delta-Pd2Al3 (space group P-3m1), (11-20) surface, 8.4 Å film / EAM (force field) / surface energy γ: 0.99 J/m2
YAgS2(001) slab (space group P-421m, #113), slab thickness = 4.1 Å / MS1 (remark: doubtful: it includes the strain energy of another functional's geometry) / surface energy γ: 0.32 J/m2